Computed values

PBEsol ΔSCF on HSE06 geometries gives a Si atom (bonded to 4 O at 1.61 to 1.63 Å; 3.0 Å from the defect's centre; 5.3 Å into the amorphous SiO2 from the interface) at a Si dangling bond (backed by three O) (charge 0; spin moment 1 μB; 3.1 Å into the amorphous SiO2 from the interface) in a stack of SiO2 on (001)-oriented Si (remark: atoms' shifts narrowly missed their lab check; one small model of the interface; the frozen core made Si's shifts 12% too large in test molecules; includes this model's interface dipole) an initial-state component of the Si 2p binding-energy shift, referenced to the average peak position inside the pristine silicon of 1.53 eV and a final-state component of the Si 2p CLS (vs. defect-free Si interior average) of 2.29 eV.